NpBa2LiO6 in I4/m, tetragonal, element: Np by harmonic phonons in HSE06 (as a correction to r2SCAN's) → HSE06-calculated single-axis √⟨u²⟩ of Np at T = 0 K 0.0278 Å, HSE06-calculated single-axis √⟨u²⟩ of Np at T = 298 K 0.083 Å